ZB GaAs, neutral arsenic on the gallium site (As_Ga), 54-atom cell
functional: MS2
remark: doubtful
M_tot per cell: 0.250 μ_B
highest spin magnetic moment among all atomic sites: 0.021 μ_B